According to DFT (r2SCAN), the (10-12) surface plane of trigonal Ca₂ScS₃ (calcium scandium sulfide) (space group P-3m1, No. 164) has a surface energy of 0.55 J/m2. According to DFT (r2SCAN), the (130) surface plane of orthorhombic cesium strontium iodide (space group Cmcm, No. 63) has a surface energy of 0.15 J/m2. At the DFT (r2SCAN) level, the (011) surface plane of orthorhombic Tc₂MnB (technetium manganese boride) (space group Cmcm, No. 63) shows a surface energy of 3.07 J/m2. At the r²SCAN+U level, the (20-1) surface plane of monoclinic Ba2 Fe3 O8 (space group C2, No. 5) shows a surface energy of 0.76 J/m2.